Calculated properties

## tetragonal Au2Ti (space group I4/mmm), +3.6% shear strain between [100] and [001]
PBEsol results
average nearest-neighbor distance: 2.749 Å
min. Au–1NN distance: 2.749 Å
maximum first-shell bond length around gold: 2.833 Å

## NiPd4Se (space group C2/m), on the lattice of Pd4PtSe
r²SCAN results
average nearest-neighbor distance: 2.608 Å
mean bond length between the Ni site and its 14 nearest neighbours: 2.923 Å

## cubic Mg2Ge, on the lattice of Mg2Si
r²SCAN results
average nearest-neighbor distance: 2.740 Å
mean bond length between the Ge site and its 8 nearest neighbours: 2.740 Å

## rhombohedral AlIn4P4As (space group R3m), +2% biaxial strain in the (11-20) plane, other dimensions held
HSE06 results
average nearest-neighbor distance: 2.534 Å
min. In–1NN distance: 2.568 Å
maximum first-shell bond length around indium: 2.676 Å